## α-cristobalite SiO₂(101) surface with a single-silanol density of 4.9 nm⁻², reaction O-CrO2Cl* + H2O → O-CrO2(OH)* + HCl (co-reactant's ligand exchange; following O-H* + CrO2Cl2 → O-CrO2Cl* + HCl; the grafted Cr is bonded to one O of the surface), 1.63 nm² cell
ωB97M-V//r2SCAN+rVV10 results
remark: not checked against measurements
adsorption energy before reaction (negative if bound): -0.61 eV
reaction energy (from the separated reactants to the separated products): 0.18 eV
reaction energy (from the separated reactants to the separated products, at the best site found): 0.07 eV
reaction energy (from the separated reactants to the adsorbed products, before desorption): -0.15 eV
desorption energy of the gaseous product: 0.33 eV

## (1̄11)-oriented monoclinic HfO₂ with a bare surface, band of the symmetric Hf-F stretch of F bonded to two Hf (mixed with the Hf-F stretch of F bonded to Hf and Mo; one mode per cell) at the reacting site after the step MoF6 → MoF5* + F*, 1.3 nm² cell
DFT-PBEsol results
remark: not checked against measurements; other bonds also changed, which the equation doesn't show; the product may have lower forms; less sure, as it couples to atoms that were held
infrared intensity (per cell, field normal to the surface): 14 km/mol